We ran DFT-LDA on Ge3Bi2SeTe5 in #160 and found that its density of states within about 0.4 eV of the Fermi level is 0.274 states/eV per atom.